Simulation summary

With r2SCAN+U, we obtain for Na6Ni3MnSb2O12 (P2) an energy above the convex hull of 4 meV atom⁻¹, a crystallographic density D$_{x}$ of 5.04 g cm⁻³ and a ΔE$_{f}$ with SOC of -1.780 eV/atom.

With DFT-r2SCAN, we obtain for Au$_{6}$InGa$_{2}$ (No. 15) an Au 5d PDOS at E$_{F}$ (states/eV/Au atom) of 0.077, an In 5s PDOS at E$_{F}$ (states/eV/In atom) of 0.10, an In 5p PDOS at E$_{F}$ (states/eV/In atom) of 0.32, a Ga 4s PDOS at E$_{F}$ (states/eV/Ga atom) of 0.11 and a Ga 4p PDOS at E$_{F}$ (states/eV/Ga atom) of 0.33.

With r2SCAN+rVV10, we obtain for C$_{2}$H$_{8}$BrN (No. 15) an energy above the convex hull of 85 meV atom⁻¹, an E$_{coh}$ of 3.69 eV/atom and a crystallographic density D$_{x}$ of 1.73 g cm⁻³.

With r2SCAN+rVV10, we obtain for La$_{3}$Pt$_{3}$Bi$_{4}$ (No. 220) a shortest Pt–Bi distance of 2.85 angstrom and a shortest La–Pt distance of 3.11 angstrom.

With DFT-r2SCAN, we obtain for Th$_{3}$B$_{2}$C$_{3}$ (No. 10) a single-crystal elastic constant C11 of 181 GPa, a single-crystal elastic constant C12 of 89.8 GPa, a single-crystal elastic constant C13 of 53.9 GPa, a single-crystal elastic constant C22 of 237 GPa, a single-crystal elastic constant C23 of 54.0 GPa and a single-crystal elastic constant C33 of 345 GPa.

Calculations on Rb2NpCl2F4 (C2/m) with DFT-HSE06 yield a theoretical minimum direct energy gap of 4.09 eV.

With r2SCAN+rVV10, we obtain for Fr$_{2}$NbI$_{2}$Br$_{4}$ (No. 139) a μ_Nb of 0.68 Bohr magnetons.

With DFT-HSE06, we obtain for Na2CdGe2Se6 (Cc) a theoretical minimum direct energy gap of 2.45 eV and a theoretical band-gap energy (incl. SOC) of 2.39 eV.

With DFT-r2SCAN, we obtain for La$_{5}$Sb$_{3}$ (No. 193) a paramagnetic Curie–Weiss temperature of 3.8 K.

Calculations on Ti$_{4}$BCl$_{6}$ (No. 113) with r2SCAN+U yield a conduction-band density-of-states effective mass of 7.5 mₑ, a CB effective density of states at 300 K of 5.1e+20 cm⁻³, an energy difference from the first conduction band to the next with the same spin of 0.00 eV, a m$_{h}$ of 4.0 mₑ, a hole density-of-states effective mass of 6.8 mₑ and an effective density of states for holes at T = 300 K of 4.4e+20 cm⁻³.

With r2SCAN+rVV10, we obtain for C$_{13}$H$_{13}$ClFNO$_{6}$ (No. 4) a conduction-band density-of-states effective mass of 26 mₑ, a CB effective density of states at 300 K of 3.3e+21 cm⁻³, an energy separation to the next conduction band of 0.00 eV, a m$_{h}$ of 14 mₑ, a hole density-of-states effective mass of 11 mₑ and an effective density of states for holes at T = 300 K of 8.6e+20 cm⁻³.

With r2SCAN+U, we obtain for Cs4Pu3Si4O17 (P1) an enthalpy of formation of -2.98 eV/atom.